First-principles data

crystal, space group, case, method, result
ordered AlSb0.8As0.2, "R-3m, No. 166", -, PET-OMAD-S (machine-learned potential), lowest zone-center optical phonon frequency (negative if imaginary) 50.07 cm-1
Zr2Fe3Co, "P63/mmc, No. 194", -, MACE-MPA-0 (machine-learned potential), lowest zone-center optical phonon frequency (negative if imaginary) 78.46 cm-1
CaCuTe2, "P4/mmm, No. 123", -, MACE-MPA-0 (machine-learned potential), lowest zone-center optical phonon frequency (negative if imaginary) -63.84 cm-1
Lu3Cu3SeS5, "P31m, No. 157", -, PET-OMat-S (machine-learned potential), lowest zone-center optical phonon frequency (negative if imaginary) 60.69 cm-1
LiSiNO, "Pmmn, No. 59", -, MACE-MPA-0 (machine-learned potential), lowest zone-center optical phonon frequency (negative if imaginary) 217.1 cm-1
Zr2Co2Sn, "P4/mbm, No. 127", -, MACE-MPA-0 (machine-learned potential), lowest zone-center optical phonon frequency (negative if imaginary) 88.53 cm-1
BeZnTe2, "P-4m2, No. 115", -, DFT-PBEsol, lowest zone-center optical phonon frequency (negative if imaginary) 72.79 cm-1; ε∞ (isotropic average) 8.230; orientationally averaged refractive index in the long-wavelength limit 2.869
La3AuO6, "P2/m, No. 10", -, SevenNet-0+D3(BJ) (machine-learned potential), lowest zone-center optical phonon frequency (negative if imaginary) 54.60 cm-1
AgCo5Al6, "Cmmm, No. 65", -, DFT-PBEsol, lowest zone-center optical phonon frequency (negative if imaginary) 118.2 cm-1
YAuTe2, "P-3m1, No. 164", -, DFT-PBEsol, lowest zone-center optical phonon frequency (negative if imaginary) 41.92 cm-1
ZnCl2, -, "sheet, -0.75% biaxial strain in its plane", DFT-PBEsol, lowest zone-center optical phonon frequency (negative if imaginary) 126.0 cm-1
RbScTe2, R-3m, -, AM05, lowest zone-center optical phonon frequency (negative if imaginary) 64.10 cm-1
GePb5C5Sn, Pmm2, -, SevenNet-l3i5 (machine-learned potential), lowest zone-center optical phonon frequency (negative if imaginary) 22.97 cm-1
Sn2ZnBi2, "I4/mmm, No. 139", -, DFT-PBEsol, lowest zone-center optical phonon frequency (negative if imaginary) -67.88 cm-1
Y3AsO6, "R-3, No. 148", -, DFT-PBEsol, lowest zone-center optical phonon frequency (negative if imaginary) -174.2 cm-1; ε∞ (isotropic average) 4.987; orientationally averaged refractive index in the long-wavelength limit 2.233; birefringence (ne − no) -0.066
Ca2ZnS3, "P-3m1, No. 164", -, WC, lowest zone-center optical phonon frequency (negative if imaginary) 86.81 cm-1
Sc3AuGa3Ge2, P-62m, -, hybrid DFT (HSE06), lowest zone-center optical phonon frequency (negative if imaginary) 22.02 cm-1
MgZn5Se2Te4, P3m1, -, PET-OMat-S (machine-learned potential), lowest zone-center optical phonon frequency (negative if imaginary) 24.20 cm-1
germanium carbide, "P3m1, No. 156", at 20 GPa, DFT-PBEsol, lowest zone-center optical phonon frequency (negative if imaginary) 101.1 cm-1
SnPbAs2, R3m, -, DFT (LDA), lowest zone-center optical phonon frequency (negative if imaginary) 48.76 cm-1
cubic perovskite RbUO3, -, -, DFT-PBEsol, lowest zone-center optical phonon frequency (negative if imaginary) 107.3 cm-1
TaWNiAl5, "Pmm2, No. 25", -, MACE-MPA-0 (machine-learned potential), lowest zone-center optical phonon frequency (negative if imaginary) 95.80 cm-1
TiFe4Ir, F-43m, -, DFT-PBEsol, lowest zone-center optical phonon frequency (negative if imaginary) 119.0 cm-1
ordered BeS0.2Te0.8, "Imm2, No. 44", -, DFT-PBEsol, lowest zone-center optical phonon frequency (negative if imaginary) 68.49 cm-1
Pb7S5Se2, "R-3m, No. 166", -, SevenNet-l3i5 (machine-learned potential), lowest zone-center optical phonon frequency (negative if imaginary) 16.58 cm-1
Hf2InN, "P63/mmc, No. 194", -, SevenNet-0 (machine-learned potential), lowest zone-center optical phonon frequency (negative if imaginary) 30.73 cm-1
Ba5Ga, "P4/mmm, No. 123", -, DFT-PBEsol, lowest zone-center optical phonon frequency (negative if imaginary) 29.80 cm-1
K5AgO2Se, P4/mmm, -, WC, lowest zone-center optical phonon frequency (negative if imaginary) 64.27 cm-1
In2AlS4, "I-4, No. 82", -, PET-MAD-S 1.6 (machine-learned potential), lowest zone-center optical phonon frequency (negative if imaginary) 63.32 cm-1
ZrSi5CGe5, "P3m1, No. 156", -, PET-OMat-S (machine-learned potential), lowest zone-center optical phonon frequency (negative if imaginary) -31.87 cm-1
AgCuCoSn, "Pmmm, No. 47", +3% shear strain between [010] and [100], SG4, lowest zone-center optical phonon frequency (negative if imaginary) 82.37 cm-1
Li8SnSiO8, "Amm2, No. 38", -, MACE-MPA-0 (machine-learned potential), lowest zone-center optical phonon frequency (negative if imaginary) 109.8 cm-1